Computed values

## Ag3Mg2PtO6 (C2/m, no. 12)
r2SCAN meta-GGA results
rms displacement of Pt along the a axis at 298 K: 0.061 Å
rms displacement u_rms of Pt along [010] at T = 298 K: 0.060 Å
Pt c-axis RMS displacement at 298 K: 0.057 Å
rms displacement of O along the a axis at 298 K: 0.081 Å
rms displacement u_rms of O along [010] at T = 298 K: 0.080 Å
O c-axis RMS displacement at 298 K: 0.072 Å

## Rb3ZnBr5 (Pnma, no. 62)
r²SCAN+rVV10 results
rms displacement of Br along the a axis at 298 K: 0.184 Å
rms displacement u_rms of Br along [010] at T = 298 K: 0.182 Å
Br c-axis RMS displacement at 298 K: 0.186 Å

## monazite lanthanum chromate(V)
r²SCAN+U results
rms displacement of La along the a axis at 298 K: 0.078 Å
rms displacement u_rms of La along [010] at T = 298 K: 0.077 Å
La c-axis RMS displacement at 298 K: 0.080 Å
rms displacement of Cr along the a axis at 298 K: 0.067 Å
rms displacement u_rms of Cr along [010] at T = 298 K: 0.077 Å
Cr c-axis RMS displacement at 298 K: 0.076 Å

## Cu2AlCrO4 (P-3m1, no. 164)
r²SCAN+U results
Cu c-axis RMS displacement at 298 K: 0.056 Å
√⟨u_⊥c²⟩ of Cu at 298 K: 0.106 Å
Al c-axis RMS displacement at 298 K: 0.065 Å
√⟨u_⊥c²⟩ of Al at 298 K: 0.058 Å
Cr c-axis RMS displacement at 298 K: 0.059 Å
√⟨u_⊥c²⟩ of Cr at 298 K: 0.057 Å

## YFe3 (P6_3/mmc, no. 194)
r2SCAN meta-GGA results
Y c-axis RMS displacement at 298 K: 0.079 Å
√⟨u_⊥c²⟩ of Y at 298 K: 0.075 Å
Fe c-axis RMS displacement at 298 K: 0.076 Å
√⟨u_⊥c²⟩ of Fe at 298 K: 0.083 Å

## Na2Ho2B2TeO10 (P2_1/c, no. 14)
r2SCAN meta-GGA results
rms displacement of Na along the a axis at 298 K: 0.122 Å
rms displacement u_rms of Na along [010] at T = 298 K: 0.119 Å
Na c-axis RMS displacement at 298 K: 0.144 Å
rms displacement of Ho along the a axis at 298 K: 0.067 Å
rms displacement u_rms of Ho along [010] at T = 298 K: 0.063 Å
Ho c-axis RMS displacement at 298 K: 0.062 Å

## CaMgPt (Pnma, no. 62)
r2SCAN meta-GGA results
rms displacement of Ca along the a axis at 298 K: 0.098 Å
rms displacement u_rms of Ca along [010] at T = 298 K: 0.101 Å
Ca c-axis RMS displacement at 298 K: 0.098 Å
rms displacement of Mg along the a axis at 298 K: 0.099 Å
rms displacement u_rms of Mg along [010] at T = 298 K: 0.099 Å
Mg c-axis RMS displacement at 298 K: 0.098 Å

## Ca2H3Br (P-3m1, no. 164)
r2SCAN meta-GGA results
Ca c-axis RMS displacement at 298 K: 0.098 Å
√⟨u_⊥c²⟩ of Ca at 298 K: 0.106 Å
H c-axis RMS displacement at 298 K: 0.179 Å
√⟨u_⊥c²⟩ of H at 298 K: 0.168 Å
Br c-axis RMS displacement at 298 K: 0.101 Å
√⟨u_⊥c²⟩ of Br at 298 K: 0.113 Å

## Nb7Ru6B8 (P6/m, no. 175)
r2SCAN meta-GGA results
Nb c-axis RMS displacement at 298 K: 0.047 Å
√⟨u_⊥c²⟩ of Nb at 298 K: 0.049 Å
Ru c-axis RMS displacement at 298 K: 0.058 Å
√⟨u_⊥c²⟩ of Ru at 298 K: 0.048 Å
B c-axis RMS displacement at 298 K: 0.061 Å
√⟨u_⊥c²⟩ of B at 298 K: 0.067 Å

## Nd3NiGaS7 (P6_3, no. 173)
r2SCAN meta-GGA results
S c-axis RMS displacement at 298 K: 0.092 Å
√⟨u_⊥c²⟩ of S at 298 K: 0.093 Å

## TlHP2O7 (P2_1/c, no. 14)
r2SCAN meta-GGA results
rms displacement of Tl along the a axis at 298 K: 0.100 Å
rms displacement u_rms of Tl along [010] at T = 298 K: 0.082 Å
Tl c-axis RMS displacement at 298 K: 0.098 Å
rms displacement of H along the a axis at 298 K: 0.215 Å
rms displacement u_rms of H along [010] at T = 298 K: 0.169 Å
H c-axis RMS displacement at 298 K: 0.260 Å

## Sr2Pd2In (C2/c)
r2SCAN meta-GGA results
rms displacement of In along the a axis at 298 K: 0.103 Å
rms displacement u_rms of In along [010] at T = 298 K: 0.105 Å
In c-axis RMS displacement at 298 K: 0.098 Å

## Tb3Si2S8I (C2/c, no. 15)
r2SCAN meta-GGA results
rms displacement of Tb along the a axis at 298 K: 0.104 Å
rms displacement u_rms of Tb along [010] at T = 298 K: 0.097 Å
Tb c-axis RMS displacement at 298 K: 0.103 Å
rms displacement of Si along the a axis at 298 K: 0.092 Å
rms displacement u_rms of Si along [010] at T = 298 K: 0.091 Å
Si c-axis RMS displacement at 298 K: 0.081 Å

## Sm2Co(SO4)2(TeO3)2 (P-1, no. 2)
r²SCAN+U results
rms displacement of Sm along the a axis at 298 K: 0.087 Å
rms displacement u_rms of Sm along [010] at T = 298 K: 0.085 Å
Sm c-axis RMS displacement at 298 K: 0.084 Å
rms displacement of Co along the a axis at 298 K: 0.084 Å
rms displacement u_rms of Co along [010] at T = 298 K: 0.095 Å
Co c-axis RMS displacement at 298 K: 0.084 Å

## ordered TiGe0.5Si0.5 (P2_1/m, no. 11)
r2SCAN meta-GGA results
rms displacement of Ti along the a axis at 298 K: 0.064 Å
rms displacement u_rms of Ti along [010] at T = 298 K: 0.067 Å
Ti c-axis RMS displacement at 298 K: 0.065 Å
rms displacement of Ge along the a axis at 298 K: 0.066 Å
rms displacement u_rms of Ge along [010] at T = 298 K: 0.062 Å
Ge c-axis RMS displacement at 298 K: 0.070 Å

## Ruddlesden-Popper SrLa2Al2O7
r2SCAN meta-GGA results
O c-axis RMS displacement at 298 K: 0.081 Å
√⟨u_⊥c²⟩ of O at 298 K: 0.076 Å

## RbDy2CuSe4 (Cmcm, no. 63)
r²SCAN+rVV10 results
rms displacement of Cu along the a axis at 298 K: 0.123 Å
rms displacement u_rms of Cu along [010] at T = 298 K: 0.119 Å
Cu c-axis RMS displacement at 298 K: 0.113 Å
rms displacement of Se along the a axis at 298 K: 0.089 Å
rms displacement u_rms of Se along [010] at T = 298 K: 0.098 Å
Se c-axis RMS displacement at 298 K: 0.101 Å

## SrH4P2O6 (P-1, no. 2)
r²SCAN+rVV10 results
rms displacement of Sr along the a axis at 298 K: 0.096 Å
rms displacement u_rms of Sr along [010] at T = 298 K: 0.086 Å
Sr c-axis RMS displacement at 298 K: 0.126 Å
rms displacement of H along the a axis at 298 K: 0.182 Å
rms displacement u_rms of H along [010] at T = 298 K: 0.177 Å
H c-axis RMS displacement at 298 K: 0.175 Å

## Ba2AgScO4 (P4/mmm, no. 123)
r2SCAN meta-GGA results
O c-axis RMS displacement at 298 K: 0.098 Å
√⟨u_⊥c²⟩ of O at 298 K: 0.112 Å

## copper(I) thiocyanate (P6_3mc, no. 186)
r2SCAN meta-GGA results
Cu c-axis RMS displacement at 298 K: 0.106 Å
√⟨u_⊥c²⟩ of Cu at 298 K: 0.160 Å
C c-axis RMS displacement at 298 K: 0.100 Å
√⟨u_⊥c²⟩ of C at 298 K: 0.144 Å
N c-axis RMS displacement at 298 K: 0.100 Å
√⟨u_⊥c²⟩ of N at 298 K: 0.178 Å

## La2Cu2O5 (P4_2/m, no. 84)
r2SCAN meta-GGA results
La c-axis RMS displacement at 298 K: 0.071 Å
√⟨u_⊥c²⟩ of La at 298 K: 0.071 Å
Cu c-axis RMS displacement at 298 K: 0.067 Å
√⟨u_⊥c²⟩ of Cu at 298 K: 0.076 Å
O c-axis RMS displacement at 298 K: 0.076 Å
√⟨u_⊥c²⟩ of O at 298 K: 0.087 Å

## Li2VO(SO4)2 (I4cm, no. 108)
r²SCAN+U results
Li c-axis RMS displacement at 298 K: 0.139 Å
√⟨u_⊥c²⟩ of Li at 298 K: 0.125 Å
V c-axis RMS displacement at 298 K: 0.151 Å
√⟨u_⊥c²⟩ of V at 298 K: 0.073 Å
S c-axis RMS displacement at 298 K: 0.121 Å
√⟨u_⊥c²⟩ of S at 298 K: 0.081 Å

## NiAu2F8 (P2_1/c, no. 14)
r²SCAN+U results
rms displacement of Ni along the a axis at 298 K: 0.089 Å
rms displacement u_rms of Ni along [010] at T = 298 K: 0.115 Å
Ni c-axis RMS displacement at 298 K: 0.092 Å
rms displacement of Au along the a axis at 298 K: 0.095 Å
rms displacement u_rms of Au along [010] at T = 298 K: 0.107 Å
Au c-axis RMS displacement at 298 K: 0.096 Å

## Ti2In5 (P4/mbm, no. 127)
r2SCAN meta-GGA results
Ti c-axis RMS displacement at 298 K: 0.081 Å
√⟨u_⊥c²⟩ of Ti at 298 K: 0.077 Å
In c-axis RMS displacement at 298 K: 0.088 Å
√⟨u_⊥c²⟩ of In at 298 K: 0.090 Å

## CuBO2 (I-42d)
r2SCAN meta-GGA results
Cu c-axis RMS displacement at 298 K: 0.115 Å
√⟨u_⊥c²⟩ of Cu at 298 K: 0.093 Å
B c-axis RMS displacement at 298 K: 0.065 Å
√⟨u_⊥c²⟩ of B at 298 K: 0.064 Å
O c-axis RMS displacement at 298 K: 0.073 Å
√⟨u_⊥c²⟩ of O at 298 K: 0.067 Å

## AgCuAl2O4 (P-6m2, no. 187)
r2SCAN meta-GGA results
O c-axis RMS displacement at 298 K: 0.061 Å
√⟨u_⊥c²⟩ of O at 298 K: 0.065 Å

## CaCo3V4O12 (P1, no. 1)
r²SCAN+U results
rms displacement of V along the a axis at 298 K: 0.060 Å
rms displacement u_rms of V along [010] at T = 298 K: 0.062 Å
V c-axis RMS displacement at 298 K: 0.062 Å
rms displacement of O along the a axis at 298 K: 0.077 Å
rms displacement u_rms of O along [010] at T = 298 K: 0.078 Å
O c-axis RMS displacement at 298 K: 0.079 Å

## CuInSiSe4 (I-4, no. 82)
r²SCAN+rVV10 results
Cu c-axis RMS displacement at 298 K: 0.130 Å
√⟨u_⊥c²⟩ of Cu at 298 K: 0.136 Å
In c-axis RMS displacement at 298 K: 0.118 Å
√⟨u_⊥c²⟩ of In at 298 K: 0.108 Å
Si c-axis RMS displacement at 298 K: 0.096 Å
√⟨u_⊥c²⟩ of Si at 298 K: 0.105 Å

## CsCoCl3·2H2O (Pcca, no. 54)
r²SCAN+U results
rms displacement of Cs along the a axis at 298 K: 0.179 Å
rms displacement u_rms of Cs along [010] at T = 298 K: 0.170 Å
Cs c-axis RMS displacement at 298 K: 0.190 Å
rms displacement of Co along the a axis at 298 K: 0.120 Å
rms displacement u_rms of Co along [010] at T = 298 K: 0.136 Å
Co c-axis RMS displacement at 298 K: 0.130 Å

## MnAlO3 (P-1, no. 2)
r²SCAN+U results
rms displacement of Mn along the a axis at 298 K: 0.055 Å
rms displacement u_rms of Mn along [010] at T = 298 K: 0.056 Å
Mn c-axis RMS displacement at 298 K: 0.053 Å
rms displacement of Al along the a axis at 298 K: 0.057 Å
rms displacement u_rms of Al along [010] at T = 298 K: 0.057 Å
Al c-axis RMS displacement at 298 K: 0.059 Å

## InB4O7 (Pmn2_1, no. 31)
r2SCAN meta-GGA results
rms displacement of O along the a axis at 298 K: 0.063 Å
rms displacement u_rms of O along [010] at T = 298 K: 0.068 Å
O c-axis RMS displacement at 298 K: 0.064 Å

## OsSbSe (P21/c)
r2SCAN meta-GGA results
rms displacement of Os along the a axis at 298 K: 0.051 Å
rms displacement u_rms of Os along [010] at T = 298 K: 0.050 Å
Os c-axis RMS displacement at 298 K: 0.051 Å
rms displacement of Sb along the a axis at 298 K: 0.060 Å
rms displacement u_rms of Sb along [010] at T = 298 K: 0.058 Å
Sb c-axis RMS displacement at 298 K: 0.060 Å